r2SCAN+rVV10 run on film of RhSi(111) on ZnO(0001)A (remark: this method failed a lab check: work of separation) finished: W_sep = 3.41 J m-2
r2SCAN+rVV10 with HSE06 band edges run on LiF(100)/cubic C(100) interface finished: valence-band offset (LiF minus C) = -2.24 eV
r2SCAN run on bronze-phase titanium dioxide finished: formation energy = -3.33 eV per atom [expt.: TiO2 (phase not stated): formation enthalpy = -939.7 kJ/mol (298.15 K)]
r2SCAN+rVV10 run on film of NiAl(110) on In₄Sn₃O₁₂(001) (remark: this method failed a lab check: work of separation) finished: W_sep = 2.11 J m-2
r2SCAN+rVV10 with HSE06 band edges run on Th(100) contact on SrO(100) (remark: this method failed a lab check: a barrier's change between two metals on one substrate) finished: Schottky barrier to the conduction band = 0.151 eV, Schottky barrier to the valence band = 4.62 eV
r2SCAN run on TiTa4VW4 (R-3m) finished: cell volume per atom = 16.5 Å^3/atom
r2SCAN with HSE06 band edges run on CdSe(0001) with an IrGe overlayer (remark: this method failed a lab check: a barrier's change between two contacts on one III–V crystal; this method failed a lab check: a barrier's change between two nitrides or other such compounds on Si or Ge) finished: Schottky barrier to the conduction band = -0.177 eV, Schottky barrier to the valence band = 1.59 eV
r2SCAN+rVV10 run on film of hexagonal MoS₂(0001) on V₂O₅(001) finished: W_sep = 0.213 J m-2, minimum interfacial distance = 2.89 Å, interface dipole = -1.63 eV